Calculated properties

diamond-cubic Ge (Fd-3m), Cu on Ge's site, at the measured lattice, charge 0, spin 1/2, about Cs symmetry, nucleus: Ge with 1 Cu at 2.36 Å and 3 Ge at 2.43 to 2.48 Å, 2.36 Å from the atom with the most spin, mean of 2 alike | r²SCAN on HSE06 geometries (remark: probably depends on the cell's size; sensitive to the k-mesh; rough, as it's sensitive to the k-mesh; the isotropic part lacks core polarization) | isotropic ⁷³Ge hyperfine constant -34.3 MHz | ⁷³Ge axial hyperfine parameter b (defined by A∥ = a + 2b) -6.24 MHz